Crystal	Case	Theory	Result
solid Sn(C14H22N2)	molecular crystal, space group Cmcm, 2 formula units per primitive cell	rev-vdW-DF2	mean distance between bonded tin and nitrogen atoms 2.120 angstrom; shortest intermolecular H···H distance 2.13 angstrom; shortest intermolecular d(C···H) 2.90 angstrom; shortest intermolecular C···C distance 3.90 angstrom; shortest intermolecular d(Sn···C) 3.50 angstrom
solid Sn(C12H26N2) (C12H26N2 has SMILES CC([N-]C(C)(C)C)C(C)[N-]C(C)(C)C)	molecular solid, space group: P21/c, formula units per primitive cell: 8	rev-vdW-DF2	mean distance between bonded tin and nitrogen atoms 2.073 angstrom; shortest intermolecular H···H distance 2.13 angstrom; shortest intermolecular d(C···H) 2.70 angstrom; shortest intermolecular C···C distance 3.65 angstrom; shortest intermolecular Sn···Sn distance 4.01 angstrom